Simulation summary

Calculations on the La-Sn compound LaSn₂ in #164 (on the lattice of SrSn2) with PBEsol yield an average nearest-neighbor distance of 3.049 Å and an average nearest-neighbor distance at the 6-coordinate La site of 3.334 Å.

Calculations on Al₃Cu₂PdZr₂Sc in #38 with r2SCAN+D3(BJ) yield an enthalpy of formation of -0.61 eV/atom.

With PBEsol, we obtain for Mo₂SiP in #99 a compression modulus of 231 GPa.

Calculations on Mo₅WH₆ (molybdenum tungsten hydride) in #189 with PBEsol yield a cell volume per atom of 8.6 Å3/atom.

Calculations on SrAg₂GaSi (strontium silver gallium silicide) in #107 with HISS yield a cell volume per atom of 21.2 Å3/atom.

Calculations on Ga₃B₄Sb₇ in #160 with optB88-vdW yield a calculated electronic band gap of 0.00 eV.

Calculations on zinc-blende BeO (+2% biaxial strain in the (110) plane) with MS2 yield a ΔE vs. the undeformed cell of 8.453 meV per atom and a mean in-plane normal stress in the tension-positive convention of 10.22 GPa.

Calculations on CdHg₃Te₄ (cadmium mercury telluride) in #160 (at 1.5 GPa) with r2SCAN yield a lowest Γ-point phonon frequency excluding acoustic modes (imaginary reported as negative) of 16.00 1/cm.